formula & case & theory & remark & E$_{seg}$ (best site, relative to the matching site in bulk NiAl, negative if bound) [eV] \\
\hline
Ru substituting for Ni at the Σ9 (221)[1-10] symmetric tilt grain boundary in CsCl-type NiAl & 1.35 solute atoms per nm² & RPBE & not checked against measurements; a lower structure may exist; the solute's site lies off the boundary plane & 0.07 \\